DFT results

At the ωB97M-V/SMD//B3LYP-D4 level, the fourth transition state in the aqueous cleavage of the Ge-O bond of Ge(OH)-OGeOH (a cluster model of GeO) by acid hydrolysis with H3O⁺ (3 further explicit waters, etchant at 1 mol/L, associative path; at this point: Ge-O breaks) shows a Wiberg bond index (WBI) for the Ge-O bond to the departing group of 0.14, an IAO partial charge of the central Ge of 0.93 e and an IAO charge q(O) of the leaving atom of -0.81 e.
According to ωB97M-V/SMD//B3LYP-D4, the second intermediate in the aqueous cleavage of the Ge-O bond of Ge(OH)3-OSiH3 (a cluster model of SiGe's oxide) by OH⁻ (4 further explicit waters, etchant at 1 mol/L, associative path; at this point: adduct) has a Wiberg bond index (WBI) for the Ge-O bond to the departing group of 0.52, an IAO partial charge of the central Ge of 1.71 e and an IAO charge q(O) of the leaving atom of -1.00 e.
According to ωB97M-V/SMD//B3LYP-D4, the first intermediate in the aqueous cleavage of the Ge-O bond of Ge(OH)3-OSiH3 (a cluster model of SiGe's oxide) by OH⁻ (6 further explicit waters, etchant at 1 mol/L, associative path; at this point: adduct) has a Wiberg bond index (WBI) for the Ge-O bond to the departing group of 0.62, an IAO partial charge of the central Ge of 1.71 e and an IAO charge q(O) of the leaving atom of -1.01 e.